Computed values

charge-compensated Ba-doped tetragonal HfO₂ (P42/nmc) with Ba on 3.12% of cation sites and vacancies on 1.56% of O sites, εxx = εyy = -1% referred to the polar phase's (111) plane, this phase's own lowest-energy orientation, one SQS realization, Hf₃₁BaO₆₃ by r2SCAN+rVV10 (remark: the tetragonal cell is distorted, and is tetragonal only on average) → effective coordination number around Ba 8.5, mean interatomic distance from Ba to its bonded neighbors 2.617 Å, effective coordination number around Hf 6.8, mean interatomic distance from Hf to its bonded neighbors 2.135 Å, effective coordination number around O 3.4, mean interatomic distance from O to its bonded neighbors 2.139 Å
polar orthorhombic (Pca21) ZrO2 with Ba on 3.12% of the cation sites and compensating vacancies on 1.56% of the O sites, clamped to the polar phase's (111) plane at -3% biaxial strain, in its own lowest orientation, one quasi-random Zr31BaO63 cell by r2SCAN+rVV10 → effective coordination number around Ba 6.8, mean interatomic distance from Ba to its bonded neighbors 2.576 Å, effective coordination number around Zr 6.6, mean interatomic distance from Zr to its bonded neighbors 2.123 Å, effective coordination number around O 3.3, mean interatomic distance from O to its bonded neighbors 2.123 Å
polar orthorhombic (Pca21) ZrO2 with Ba on 6.25% of the cation sites and compensating vacancies on 3.12% of the O sites, (111) film at -2% biaxial strain, one quasi-random Zr30Ba2O62 cell by r2SCAN+rVV10 → effective coordination number around Ba 6.8, mean interatomic distance from Ba to its bonded neighbors 2.596 Å, effective coordination number around Zr 6.5, mean interatomic distance from Zr to its bonded neighbors 2.126 Å, effective coordination number around O 3.2, mean interatomic distance from O to its bonded neighbors 2.127 Å
P21/c HfO₂ with 6.25% of the cations replaced by Ba, charge-balanced by O vacancies at 3.12% site concentration, εxx = εyy = +2% referred to the polar phase's (001) plane, this phase's own lowest-energy orientation, one SQS realization, Hf₃₀Ba₂O₆₂ by r2SCAN+rVV10 (remark: the monoclinic phase is strongly distorted) → effective coordination number around Ba 6.2, mean interatomic distance from Ba to its bonded neighbors 2.582 Å, effective coordination number around Hf 6.3, mean interatomic distance from Hf to its bonded neighbors 2.115 Å, effective coordination number around O 3.2, mean interatomic distance from O to its bonded neighbors 2.119 Å
P21/c Hf₀.₅Zr₀.₅O₂ with 6.25% of the cations replaced by Ba, charge-balanced by O vacancies at 3.12% site concentration, εxx = εyy = -2% referred to the polar phase's (001) plane, this phase's own lowest-energy orientation, one SQS realization, Hf₁₅Zr₁₅Ba₂O₆₂ by r2SCAN+rVV10 → effective coordination number around Ba 5.9, mean interatomic distance from Ba to its bonded neighbors 2.566 Å, effective coordination number around Hf 6.5, mean interatomic distance from Hf to its bonded neighbors 2.107 Å, effective coordination number around Zr 6.4, mean interatomic distance from Zr to its bonded neighbors 2.119 Å
tetragonal (P42/nmc) Hf0.5Zr0.5O2 with Ba on 3.12% of the cation sites and compensating vacancies on 1.56% of the O sites, clamped to the polar phase's (001) plane at 0% biaxial strain, in its own lowest orientation, one quasi-random Zr16Hf15BaO63 cell by r2SCAN+rVV10 (remark: the tetragonal cell is distorted, and is tetragonal only on average) → effective coordination number around Ba 8.4, mean interatomic distance from Ba to its bonded neighbors 2.633 Å, effective coordination number around Hf 6.4, mean interatomic distance from Hf to its bonded neighbors 2.122 Å, effective coordination number around Zr 6.7, mean interatomic distance from Zr to its bonded neighbors 2.156 Å